{"formula": "Ta₃Te₂Se₄", "sg": "Cm", "xc": "BEEF-vdW", "formation energy [eV per atom]": -0.61}
{"formula": "Hf₃S₅Te", "sg": "R3", "xc": "r2SCAN+rVV10", "remark": "doubtful: it includes the strain energy of another functional's geometry", "formation energy [eV per atom]": -1.72}
{"formula": "Nb₃TaO₈F₄", "sg": "Pmm2", "xc": "PBEsol", "formation energy [eV per atom]": -2.92}
{"formula": "SrScCuTe3", "sg": "Cmcm", "xc": "r2SCAN", "formation energy [eV per atom]": -1.31}
{"formula": "AlTa2W5", "sg": "Pm", "xc": "HSE06", "formation energy [eV per atom]": -0.02}
{"formula": "Sc5Al3N8", "sg": "R-3m", "xc": "r2SCAN", "formation energy [eV per atom]": -1.84}
{"formula": "Sc3Rh", "sg": "Pnma", "xc": "HSE06", "remark": "doubtful: it includes the strain energy of another functional's geometry", "formation energy [eV per atom]": -0.67}
{"formula": "In8AlGaAs10", "sg": "Cm", "xc": "LDA", "remark": "doubtful: it includes the strain energy of another functional's geometry", "formation energy [eV per atom]": -0.23}
{"formula": "Ca2PtP", "sg": "Amm2", "xc": "HSE06", "remark": "doubtful: it includes the strain energy of another functional's geometry", "formation energy [eV per atom]": -1.05}
{"formula": "Zn₂Ca₃Sr₄", "sg": "C2/m", "xc": "PBEsol", "formation energy [eV per atom]": -0.05}
{"formula": "YTe₂", "sg": "P4/nmm", "xc": "PBEsol", "formation energy [eV per atom]": -1.22}
{"formula": "Zr₃Nb₃GeSi₂", "sg": "P-62m", "xc": "PET-MAD-S 1.6 (machine-learned potential)", "formation energy [eV per atom]": -0.52}